DFT results

We ran DFT (r2SCAN) on In3N2P (P3m1) (+2% uniaxial strain along [11-20]) and found that its lattice constant a is 3.735 Å, its lattice constant c is 18.33 Å, its density is 5.971 g/cm³, its mean distance to the nearest neighbour is 2.246 Å, its shortest distance from In to its first shell of neighbours is 2.167 Å and its longest distance from In to its first shell of neighbours is 2.515 Å.